DFT results

TaNb₂Co₃Ge₂Si in Amm2
functional: PBEsol
average distance from Ta to its 15 nearest neighbors: 2.874 Å